Computed values

With HSE06 ΔSCF on r2SCAN+rVV10 geometries, we obtain for a C atom (in C8H25N4Sn; bonded to 3 H and N; one of 8 alike) of reacted Sn(NMe2)4 (turned into C8H25N4Sn (with H from the slab, on Ga and O)) on amorphous InGaZnO4 with 6.9 OH groups/nm² (coverage 0.86 × 10¹⁴ cm⁻²) (remark: not checked against measurements; one small patch, and a learned potential made the glass; the surface is metastable, as it has a lower form; other products may be lower) a C 1s BE shift vs. C bonded to 3 H and N in Sn(NMe2)4(g) of -0.14 eV.

With rev-vdW-DF2 with spin-orbit coupling, we obtain for a 5-layer stack of MoS2 in AbA BaB CbC BaB AbA stacking (sites labeled bottom to top, uppercase for anions and lowercase for cations) (remark: not checked against measurements) an E_CBM(0.53 Γ→K) − E_vac (top side) of -4.628 eV, a layer-projected weight of the conduction band minimum (CBM) on layer 1 from the bottom of 7 %, a layer-projected weight of the conduction band minimum (CBM) on layer 2 from the bottom of 23 %, a layer-projected weight of the conduction band minimum (CBM) on layer 3 from the bottom of 40 %, a layer-projected weight of the conduction band minimum (CBM) on layer 4 from the bottom of 23 % and a layer-projected weight of the conduction band minimum (CBM) on layer 5 from the bottom of 7 %.

With r²SCAN, we obtain for an O vacancy in amorphous In-Ga-Zn oxide (In:Ga:Zn = 2:1:2) (mean over samples, Fermi level at the conduction band minimum, against ½O2) (remark: a learned potential made the glass; not checked against measurements) a combined formation (lowest) and long-range migration energy, E_f + E_b, in the +2 charge state of 2.94 eV.

With optB88-vdW//rev-vdW-DF2, we obtain for CCHC(C)CH(C)O_ads on ruthenium (10-11) (remark: the same calculation in rev-vdW-DF2 missed its lab check) a formation energy relative to CH4(g), H2O(g) and H2(g) of 6.44 eV.

With r²SCAN, we obtain for polar orthorhombic Hf0.5Zr0.5O2 (space group 29) with cation-site Gd at 6.25% and compensating O vacancies on 1.56% of the O sublattice ((111) film, -3% biaxial strain, Hf15Zr15Gd2O63 SQS cell, single domain, axis 1 = long axis, axis 3 ∥ P (fluorite reference)) (remark: not checked against measurements) an elastic constant C44 of 83 GPa, an elastic constant C55 of 75 GPa and an elastic constant C66 of 115 GPa.

Calculations on the band of the bend of OH bonded to two Al (the highest in wavenumber of 3 such; one mode per cell) at the reacting site after the step O-H* + Hf(OMe)4 → O-Hf(OMe)3* + MeOH on α-Al2O3(0001) (hydroxylated, bridging OH: 15.3 nm⁻²) (1.4 nm² supercell) with PBEsol (remark: not checked against measurements; the product may have lower forms; rough, from few k-points) yield an infrared intensity per cell, sum of the two in-plane polarizations of 89 km/mol.

With optB88-vdW//rev-vdW-DF2, we obtain for HF* dissociation to F* and H* on the Ni/Si-terminated NiSi(111) surface (remark: the same calculation in rev-vdW-DF2 missed its lab check) a forward activation barrier from the adsorbed reactant of 0.25 eV and an apparent activation energy relative to the gas-phase reactant of -0.01 eV.

Calculations on Pd (single atom) / free-standing pristine 1L InSe with HSE06+rVV10 on r2SCAN+rVV10 geometries (remark: not checked against measurements) yield a penetration barrier through the sheet from the most stable site of 1.31 eV.

Calculations on the reaction Sn(OCH3)* + 3 F* → Sn vacancy + SnF3(OCH3)(g) at a top Sn atom (originally bonded to 5 O and 1 F) on fluorinated (110) face of rutile-phase SnO2 carrying 9.3 fluorine atoms per square nanometer (surface unit cell of 1.29 nm²) with RPBE//r2SCAN+rVV10 (remark: not checked against measurements; a state may be metastable; its electronic state is in doubt; sensitive to the slab's thickness) yield an E_des(etch product) of 2.47 eV.

With ωB97M-V//ωB97X-D3(BJ), we obtain for gaseous LuOF (name: fluorooxolutetium) an O(2p) character of the hole left by vertical ionisation of 85 %, a share of the vertical-ionization hole orbital not accounted for by the isolated atoms' occupied shells of 6 % and a r_rms of the orbital vacated on vertical ionisation of 1.2 Å.

Calculations on the reaction OH* + Hacac → acac* + H2O (Hacac = acetylacetone (enol)) on β-Si3N4(0001) with 6.0 OH and 6.0 NH per nm² (1.50 nm² cell, gas at 10 Pa) with transition-state theory on HSE06-D3(BJ)//r2SCAN+rVV10 (remark: r2SCAN+rVV10 missed its lab check on sticking probabilities; the slab has a lower form) yield an Arrhenius activation energy at 250 °C, relative to the adsorbed state of 2.11 eV, a log10(k/s⁻¹) from the adsorbed state at 250 °C of -8.7, a decadic logarithm of the reverse reaction rate constant, k in s⁻¹, at 250 °C of -3.8 and a log10 of the reaction probability at 250 °C of -19.5.

Calculations on the gas-phase dissociative ionization e⁻ + GaMe3(NCMe) → GaMe3⁺ + MeCN + 2 e⁻ (NCMe: acetonitrile) with ωB97M-V//ωB97X-D3(BJ) (remark: not checked against measurements) yield a thermochemical onset at 0 K of 9.00 eV.